First-principles data

Q: What does r2SCAN meta-GGA give for Be_i in orthorhombic trinickel boride in Pnma?
A: The ΔM_tot of the cell on adding one Be atom is 0.00 μ_B.